DFT results

HSE06 run on Hf2Si (I4/mcm), Zn substituting for Si, 1 in 8 finished: DOS within ~0.4 eV of EF = 0.419 states/eV per atom
BEEF-vdW run on Y2CuAl3 (P3m1), (11-20) surface, 4.4 Å film (remark: doubtful: it includes the strain energy of another functional's geometry) finished: specific surface energy = 1.39 J/m^2
r²SCAN run on Heusler Co2MnGa (Fm-3m), neutral Mn vacancy, 32-atom cell, from the pure elements (remark: doubtful: it includes the strain energy of another functional's geometry) finished: E_form = 2.87 eV
PBEsol+DMFT run on fcc elemental iron finished: maximum PM-phase persistent d-shell moment = 1.619 μ_B, maximum short-time (τ = 0) d-shell moment = 2.340 μ_B
r²SCAN run on palmierite-type Nb2Ba3O8 (R-3m), erbium at the niobium position (Er_{Nb}), 1 in 4 (remark: doubtful: it includes the strain energy of another functional's geometry) finished: substitution energy E_sub = 5.14 eV
MACE-MPA-0+D3(BJ) (machine-learned potential) run on ordered CuIn0.75Al0.25Se2 (P1), lead at the indium position (Pb_{In}) (site 1 of 3), 1 in 6 finished: substitution energy E_sub = 0.92 eV
PET-OMat-S (machine-learned potential) run on ordered Hg0.5Mg0.5S0.75Te0.25 (P4mm) finished: mean atomic volume = 23.5 Å3/atom
SevenNet-l3i5 (machine-learned potential) run on ordered Cs0.5K1.5ScInO4 (C2/m) finished: polycrystalline shear modulus in the Voigt-Reuss-Hill approximation = 43.20 GPa, Young's modulus (Voigt–Reuss–Hill average) = 110.6 GPa, maximum zone-centre phonon frequency ω_max of the modelled cell = 507.6 cm-1, energy of mixing ΔE_mix (reference states: K2ScInO4 and Cs2ScInO4, both in space group P2/m) = 19.38 meV per atom, Poisson's ratio from the Hill-averaged bulk and shear moduli = 0.280, polycrystalline longitudinal sound velocity = 5.475 km s⁻¹
GGA-PBEsol run on IrLa2MgO6, (010)-oriented film, about 8 Å thick finished: net magnetization = 0.10 μB per atom
DD-RSH-CAM run on PdRb2Br2ClI (Amm2) finished: calculated band gap Eg = 4.11 eV
optB86b-vdW run on W3ReSe7Te (Pm), P substituting for Se (site 1 of 7), 14.3% P (remark: doubtful: the average over energy may be far from the value at the Fermi level itself, and can even change the other way) finished: DOS within ~0.4 eV of EF = 0.087 states/eV per atom
r²SCAN run on CuSn2GaO4 (C2/m), (100) surface, 5.6 Å film finished: specific surface energy = 0.29 J/m^2
PET-OMat-S (machine-learned potential) run on Pd2BaP4(100) slab (I4/mmm), 3.4 Å film finished: specific surface energy = 0.70 J/m^2
r²SCAN run on ordered In0.5Ga0.5P0.25As0.75 (Amm2), titanium at the indium position (Ti_{In}), 1 in 8 finished: net spin magnetic moment per cell = 1 μ_B, highest spin moment of any atom = 0.828 μ_B
r²SCAN run on NiCo5Mn6(001) slab (Immm), 12.0 Å film finished: DOS within ~0.2 eV of EF = 0.705 states/eV per atom, spin polarization around the Fermi energy = 53.98 %, highest spin moment of any atom = 3.729 μ_B
HSE06 run on AlGa6As7 (I-4m2), sulfur at the arsenic position (S_{As}) (site 4 of 4), 1 in 14 finished: substitution energy E_sub = 0.62 eV
r²SCAN run on Y4C2Te (R-3m), (11-20) surface, 9.2 Å film finished: DOS within ~0.2 eV of EF = 0.399 states/eV per atom
r²SCAN run on AgY2Mg(110) slab (P4/mmm), 5.2 Å film finished: average nearest-neighbor distance ⟨dNN⟩ = 3.013 Å, film thickness t from the outermost nuclear positions = 2.943 Å, closest atom–atom distance = 2.928 Å
GGA-PBEsol run on Mg3IrZn8 (Cm), neutral Zn vacancy (site 3 of 4), 36-atom cell, from the pure elements (remark: doubtful: a label or description may not fit the structure that was computed) finished: E_form = 0.18 eV
r²SCAN run on AgInSe2 (R-3m), Pb substituting for In, 1 in 7 finished: DOS within ~0.4 eV of EF = 0.359 states/eV per atom
MACE-MPA-0 (machine-learned potential) run on AgBa8As5 (I-4), neutral silver-on-arsenic antisite defect (Ag_{As}) (site 1 of 2), 28-atom cell, from the pure elements finished: E_form = 2.12 eV
HSE06 run on Pd2Sn (Pnma), Ti substituting for Sn, 1 in 8 finished: substitution energy E_sub = 0.07 eV
PET-OMat-S+D3(BJ) (machine-learned potential) run on HfS3 (P21/m), Cu substituting for S (site 1 of 3), 1 in 24 finished: substitution energy E_sub = 1.06 eV
GGA-PBEsol run on PtFe5V2 (C222) (remark: doubtful) finished: mean atomic volume = 11.8 Å3/atom